Computed values

gas-phase reaction MoOCl4 + cyclo[OSiH2OSiH2OSiH2OSiH2] → MoO(OSiH2OSiH2OSiH2OSiH2Cl)Cl3, second reactant: a molecular model of a siloxane ring of four Si; surface modeled: silica; transition-state theory with Eckart tunneling on r2SCAN-D4//ωB97X-D3(BJ) (remark: not checked against measurements); log₁₀ of the second-order rate constant (cm³ molecule⁻¹ s⁻¹) in the infinite-pressure limit at 100 °C: -25.8; log₁₀ of the second-order rate constant (cm³ molecule⁻¹ s⁻¹) in the infinite-pressure limit at 200 °C: -23.7; log₁₀ of the second-order rate constant (cm³ molecule⁻¹ s⁻¹) in the infinite-pressure limit at 300 °C: -22.3; log₁₀ of the second-order rate constant (cm³ molecule⁻¹ s⁻¹) in the infinite-pressure limit at 400 °C: -21.3
reaction Ir(EtCp)(cod)* → Ir(cod)* + (EtCp)* on Ir(111) precovered with 0.6 (EtCp) per nm², 1.61 nm² cell, cod: 1,5-cyclooctadiene; RPBE//rev-vdW-DF2 (remark: a lower path, on which other bonds change too, may exist; any barrier to entering the layer is left out; the saddle is mainly another motion than the bond's breaking); transition-state energy relative to the gas-phase reactant: 2.05 eV